Calculated properties

We ran r2SCAN+rVV10 on monoclinic Hg3Se2Te in No. 9 and found that its net moment is 0.00 μB/atom.
When cubic AlF6LiRb2 in No. 225 is calculated with r2SCAN, the net moment is 0.00 μB/atom.
When CdBi2 in I4122 is calculated with r2SCAN+rVV10, the net moment is 0.00 μB/atom.
When YAgF4 in P4/mmm is calculated with PBE0, the net moment is 0.00 μB/atom.